First-principles data

We ran r2SCAN+rVV10 on AgScSe2 [P2_12_12_1] and found that its D_calc is 5.88 g cm⁻³, its decomposition energy ΔE_d (compound minus competing phases) is 22 meV/atom and its cohesive energy per atom is 4.46 eV atom⁻¹. In experiments on it, the density is 5.33 g/cm³ (orthorhombic, AgErSe2 type, X-ray density).